PdLa4Se2S (P2/m, monoclinic); r²SCAN+rVV10 (remark: metallic, and in good metals electrons carry most of the heat); bulk over shear modulus 2.37; longitudinal sound speed 4.20 km/s; transverse sound speed 2.18 km/s; mean sound speed 2.44 km/s; Debye temperature 241 K; minimum lattice thermal conductivity 0.52 W/(m K)
YMg11 (I41/amd); r2SCAN; states at the Fermi level per eV per atom of its element (Y 4d) 1.22
AuPd2Mg2 (Cmc21, orthorhombic); r2SCAN; mean Bader basin volume (Mg) 5.6 Å³; mean Bader basin volume (Pd) 22.5 Å³; mean Bader basin volume (Au) 25.1 Å³
TlK4F5 (Immm, orthorhombic); r²SCAN with spin–orbit coupling; r2SCAN gap with the coupling 3.64 eV
Ga2Ir2MgLa (P-3m1, trigonal); r2SCAN; interband ε2 (0.5 eV) 52; interband ε2 (0.75 eV) 44; interband ε2 (1 eV) 36; interband ε2 (1.25 eV) 22; interband ε2 (1.5 eV) 20; interband ε2 (2 eV) 20
Zn2Ag5Sr5 (C2/m, monoclinic); r2SCAN; mean Bader basin volume (Sr) 22.1 Å³; mean Bader basin volume (Ag) 37.0 Å³; mean Bader basin volume (Zn) 25.0 Å³
Ga3Pd2Y (P6/mmm, hexagonal); r2SCAN; volume 17.3 Å³/atom
RbN2H6S (C2/c, monoclinic); HSE06; calculated band gap 0.00 eV
Ga2ZnAuSr (I-4m2, tetragonal); r2SCAN; electrons per atom (filled shells, Ga 4p) 2.9; band centre from the Fermi level (filled shells, Ga 4p) -2.62 eV
LaCaN (P3m1, trigonal); r²SCAN+rVV10; quadrupole coupling size (La) 74.4 MHz; highest NQR line (La) 15.9 MHz; field gradient Vzz (N) 0.92 ×10²¹ V/m²; field gradient's asymmetry (N) 0.00; quadrupole coupling size (N) 0.454 MHz; highest NQR line (N) 0.341 MHz
AlPt4Eu2Si3 (P-4m2, tetragonal); r2SCAN; sizes of spin moments (with spin-orbit coupling, Eu) 6.67 μB
In5Rh6Ca (Cmmm, orthorhombic); r2SCAN; electrons per atom (filled shells, Rh 4d) 8.5; band centre from the Fermi level (filled shells, Rh 4d) -2.38 eV; electrons per atom (filled shells, In 5s) 1.0; band centre from the Fermi level (filled shells, In 5s) -6.70 eV; electrons per atom (filled shells, In 5p) 2.0; band centre from the Fermi level (filled shells, In 5p) -3.79 eV
AgCuMg2 (P4/mmm, tetragonal); r2SCAN; volume 16.7 Å³/atom
CrAg3Cl2F6 (C2/m, monoclinic); r²SCAN+U; resistivity times mean free path along worst axis 175 ×10⁻¹⁶ Ω m²; spin polarisation of current 94 %
Ru4MnCr (Amm2, orthorhombic); r2SCAN; field gradient Vzz (Cr) 0.87 ×10²¹ V/m²; field gradient's asymmetry (Cr) 0.63; quadrupole coupling size (Cr) 3.15 MHz; highest NQR line (Cr) 1.68 MHz; field gradient Vzz (Mn) -2.00 ×10²¹ V/m²; field gradient's asymmetry (Mn) 0.37
K2LiAsS4 (Fddd); r²SCAN+rVV10; band centre from the valence band top (filled shells, S 3p) -1.76 eV
FeBrO2 (P2/c); r²SCAN+U; mean Bader basin volume (Fe) 8.4 Å³; mean Bader basin volume (Br) 20.8 Å³; mean Bader basin volume (O) 11.9 Å³
Sn2Pt9Sb (P4/mmm, tetragonal); r2SCAN; permittivity at 633 nm (ε1) 26; permittivity at 633 nm (ε2) 38
KCdAsO4 (R-3); r2SCAN; formation energy -1.64 eV/atom
ε-iron oxyhydroxide (Pmn21, orthorhombic); r²SCAN+U shifted to the HSE06 gap; refractive index at 589 nm (along a) 2.23; refractive index at 589 nm (along b) 2.20; refractive index at 589 nm (along c) 2.30; vs expt.: FeO(OH) (goethite, Pnma): refractive index = 2.393 (natural mineral), refractive index = 2.393 (at 589 nm)
Mg24Tm5 (I-43m, cubic); r2SCAN; interband ε2 (3 eV) 7.8; interband ε2 (5 eV) 2.7
FrAsH (C2/m, monoclinic); r²SCAN+rVV10 shifted to the HSE06 gap; refractive index at 589 nm (at 38° from c) 2.23; refractive index at 589 nm (along b) 2.37; refractive index at 589 nm (at 33° from a) 2.63
MgRb2Br4 (I4/mmm, tetragonal); r²SCAN+rVV10; calculated band gap 4.54 eV
In7ZnSr2 (P-4m2, tetragonal); r2SCAN; unscreened plasma energy of free electrons 4.58 eV; least unscreened plasma energy over polarisations 2.47 eV; lowest plasmon 10.97 eV; sunlight absorbed by an opaque piece 37 %; daylight through a 10 nm film 15 %; width of hyperbolic range 0.15 eV
C12H6F2N2O2 (P-1, triclinic); r²SCAN+rVV10 shifted to the HSE06 gap; onset of direct absorption at 1 per μm 3.90 eV; calculated onset above band gap 0.12 eV; onset of direct absorption at 10 per μm 3.91 eV; direct absorption at 589 nm 0.00 per μm; efficiency of an ideal solar cell 0.5 μm thick by direct absorption 0.1 %
AgGd2Si3 (Imm2, orthorhombic); r2SCAN; nearest neighbours (Si–Si) 2.31 Å; nearest neighbours (Ag–Si) 2.42 Å; nearest neighbours (Gd–Si) 3.09 Å
Mn3Pt (Pmmn); r2SCAN; sizes of spin moments (with spin-orbit coupling, Pt) 0.15 μB
Al2Zn4Mg (I4/mmm, tetragonal); r2SCAN; wavelength (dip in reflectance) 720 nm; reflectance (dip in reflectance) 77 %
Ti3PdPt2ZnIn2 (Amm2); r2SCAN; sizes of spin moments (with spin-orbit coupling, Ti) 0.53 μB
Al2Ni9Ta (P4/mmm, tetragonal); r2SCAN; elastic constant (C11) 309 GPa; elastic constant (C12) 168 GPa; elastic constant (C13) 174 GPa; elastic constant (C33) 293 GPa; elastic constant (C44) 151 GPa; elastic constant (C66) 142 GPa
Cs2KUTe4 (P2/m); r²SCAN+rVV10; distance to the next valence band of its spin 0.23 eV
LaMgAuTe3 (P21/m); HSE06; calculated least direct gap 0.55 eV; calculated band gap with spin-orbit coupling 0.36 eV; calculated least direct gap with spin-orbit coupling 0.45 eV